We ran PBEsol ΔSCF on r2SCAN+rVV10 geometries on a surface Co atom (bonded to 9 Co, and to O of the adsorbate; 0.1 Å above the adsorbate-free surface's top heavy atom; one of 3 alike) beside intact adsorbed OH on bare Co(0001) surface (coverage 1.19 per nm²) (remark: about the mean of a spin-split line) and found that its E_B(Co 2p3/2) − E_B(substrate Co 2p3/2) is -0.16 eV.
We ran ωB97M-V/C-PCM//B3LYP-D4 on the aqueous cleavage of the Ge-Ge bond of Ge(OGeH3)3-GeH3 (a cluster model of germanium under its native oxide) by F⁻ (3 further explicit waters, etchant at 1 mol/L, associative path) (remark: this method missed its lab check) and found that its Gibbs energy change ΔG for forming the prereaction complex from the separated reactants at 25 °C is 38.9 kJ/mol, its first transition-state free energy referenced to the reactants at infinite separation (germanium–fluorine bond formation, 25 °C) is 47.1 kJ/mol, its Gibbs free energy at 25 °C of adduct intermediate Int1 referenced to the infinitely separated reactants is 26.9 kJ/mol, its relative free energy of the bond-cleaved second intermediate bearing a new group on its center (25 °C, sum of isolated reactants set to zero) is 120.4 kJ/mol, its G_rel of intermediate 3 (bond cleaved, new substituent on the central atom, 25 °C, zero at isolated reactants) is 95.8 kJ/mol and its ΔG(TS4) vs. separated reactants (H transfer, 25 °C) is 104.9 kJ/mol.
We ran HSE06 on r2SCAN geometries on an O atom (bonded to 2 In and 1 Ga; 2.68 Å from the defect) at an O vacancy holding one H (charge +1; as H on metal; the missing O was bonded to 1 In and 2 Ga; nearest metals Ga at 1.7 Å, Ga at 2.1 Å, In at 2.5 Å, Ga at 3.0 Å and Zn at 3.6 Å) in amorphous In-Ga-Zn oxide (In:Ga:Zn = 3:2:1) (remark: such values missed their lab check; a learned potential made the glass) and found that its oxygen-17 quadrupolar coupling C_Q is 5.62 MHz.
When a free-standing 1.14 nm thick (110) film of Cu [Fm-3m] (9 atomic layers, with 5.5 Cl atoms/nm² adsorbed in an ordered layer on the top face) is calculated with RPBE on rescaled r2SCAN geometries, the electronic density of states D(E_F) per atom of the conducting material is 0.355 states/(eV atom).
We ran r2SCAN+rVV10 on the etch step (*Ge)2(*GeBr)GeBr + H2O(g) → (*Ge)2GeBr(OH) + *GeHBr (H2O breaking the Ge-Ge dimer bond) on (100) germanium with a 2×1 dimer reconstruction and every dimer atom singly Br-terminated (1.28 nm² cell) and found that its length of the newly formed Ge–O bond in the product is 1.78 Å and its length of the newly formed Ge–H bond in the product is 1.52 Å.
When a bilayer of SnSSe (Se-Sn-S from the bottom) on SnS2 in AbC BcA stacking (sites lettered from the bottom, anions in capitals, strained to a common lattice) is calculated with rev-vdW-DF2 (remark: not checked against measurements), the valence band maximum with respect to the top-surface vacuum level is -6.386 eV and the E_CBM − E_vac (top side) is -5.939 eV.
When the reaction Ru(EtCp)(dmpd)(g) + 29/2 O2(g) → Ru(s) + 14 CO2(g) + 9 H2(g) + H2O(g) (dmpd: 2,4-dimethylpentadienyl) is calculated with optB88-vdW//rev-vdW-DF2 (remark: this method missed its lab check, putting depositions too far uphill), the electronic contribution to the reaction energy is -57.04 eV, the thermodynamic driving force as ΔG of reaction at 200 °C, each gas at 1 bar is -62.94 eV, the thermodynamic driving force as ΔG of reaction at 300 °C, each gas at 1 bar is -63.91 eV and the thermodynamic driving force as ΔG of reaction at 400 °C, each gas at 1 bar is -64.90 eV.
When gaseous SrMe (name: methylstrontium) is calculated with binary-encounter-Bethe (BEB) theory on Hartree-Fock orbitals with an ωB97M-V threshold (remark: this method missed its lab check), the maximum total electron ionization cross section σ_max is 9.85 Å².
We ran HSE06 + one-dimensional multiphonon theory on antimony on the gallium site (SbGa) in zinc-blende GaAs (net spin 1 μB at charge +1 and 0 μB at charge 0) (remark: such values missed their lab check badly, and real capture can be far faster) and found that its direct multiphonon-emission cross section for conduction-band electron capture at 300 K, q = +1 is 1.4e-13 cm², its direct multiphonon-emission cross section for conduction-band electron capture at 150 K, q = +1 is 1.3e-13 cm², its direct multiphonon-emission cross section for conduction-band electron capture at 450 K, q = +1 is 1.2e-13 cm², its electron capture coefficient C_n at 300 K by direct multiphonon capture, initial charge state +1 is 6.6e-06 cm³/s and its apparent activation energy for thermally activated electron capture, from σ_n(T) near 300 K, capture at charge +1 is 0.00 eV.
We ran BEEF-vdW on rescaled rev-vdW-DF2 geometries on H_Al in the surface plane of γ-TiAl(110) (Al termination) (indices of the four-atom cell, H sits at the side of the vacancy, whose formation is included) (remark: the same calculation in rev-vdW-DF2 missed its lab check on pure metals) and found that its E_sub(H_Al), references ½ H2 gas and solid Al is 0.78 eV and its segregation energy E_seg with respect to the same type of site at a depth of 5.5 Å (negative if this site is favoured) is -1.45 eV.
When the P21/c monoclinic phase of Hf0.5Zr0.5O2 with Mg dopants at 6.25% of cation sites and charge-neutralizing O vacancies at 3.12% of sites (clamped to the polar phase's (001) plane at -2% biaxial strain, in its own lowest orientation, one quasi-random Hf15Zr15Mg2O62 cell) is calculated with HSE06 on r2SCAN+rVV10 geometries (remark: not checked against measurements), the offset of the highest occupied level from that of the polar Pca2_1 film, aligned at the anions is -0.13 eV and the ΔE_C relative to the polar Pca21 film (aligned at the anions) is -0.15 eV.
When bilayer CaCl2 in the CdI2 structure, parallel, AbC BcA stacked (sites lettered from the bottom, anions in capitals) is calculated with optB86b-vdW (remark: not checked against measurements), the valence band maximum with respect to the top-surface vacuum level is -8.145 eV and the E_CBM − E_vac (top side) is -2.675 eV.
When gadolinium on the silicon site (GdSi) in zircon-type HfSiO4 is calculated with DD-RSH-CAM, the closest gadolinium–oxygen distance, charge state 0 is 2.05 Å, the off-center displacement of Gd (charge state 0) is 0.57 Å, the closest gadolinium–oxygen distance, charge state -1 is 2.05 Å and the off-center displacement of Gd (charge state -1) is 0.48 Å.
We ran r2SCAN ΔSCF on r2SCAN+rVV10 geometries on a C atom (bonded to 3 H and Si; one of 3 alike) of intact adsorbed SiMe3(NMe2) on bare Si0.5Ge0.5(100) in the p(2×2) buckled-dimer reconstruction (coverage 0.82 per nm²) (remark: its lab check passed, but had no case like this; one random arrangement of the alloy) and found that its C 1s core ionization energy (relative to the vacuum level of the surface with no adsorbate, calibrated using one experimental peak) is 289.63 eV.
When a chromium interstitial defect (Cr_i) in Si2CN4 [Aea2] is calculated with r2SCAN with HSE06 band edges (remark: a lower state may be missing; less sure for a partly filled d or f shell; an unsure finite-size correction; the host's gap may be too narrow), the (+/2+) thermodynamic transition level above the valence band edge is 2.36 eV and the (+/2+) thermodynamic transition level below the conduction band edge is 3.42 eV.
We ran RPBE//r2SCAN+rVV10 on the reaction As(CH3)3(g) → As(CH3)2* + CH3* (dissociative adsorption; As(CH3)2 goes to the P atom and CH3 to the In atom) at two bonded surface atoms (bare In and bare P) on clean (110) surface of InP (1.47 nm² cell) (remark: not checked against measurements) and found that its E_ads before reaction (negative = bound) is -0.26 eV and its E(product) − E(separated reactants) is -0.01 eV.